DFT results

1. free-standing (100) nanosheet of β-Ga2O3 (C2/m) containing 6 layers of cations, indexed on a 12.2 × 3.0 × 5.8 Å cell, 2×1 cell, bare, doped with 1 Mg for Ga and 1 interstitial H per 35 Å² cell, dopants in the second cation layer: one-shot HSE06 on r2SCAN+rVV10 orbitals and geometries (remark: the same calculation in r2SCAN+rVV10 missed its lab check) magnesium segregation energy relative to the mid-slab position, negative values favorable -0.029 eV per Mg
2. unsupported 7-cation-layer slab model of the (0001) surface of α-Al2O3 (corundum, R-3c), hkl referred to a 4.8×4.8×13.0 Å cell, p(2×2) surface cell, clean surfaces, 2 Mg substituting Al and 1 O vacancy per 78 Å², dopants in cation layer 2: one-shot HSE06 on r2SCAN+rVV10 orbitals and geometries (remark: the same calculation in r2SCAN+rVV10 missed its lab check) magnesium segregation energy relative to the mid-slab position, negative values favorable -0.089 eV per Mg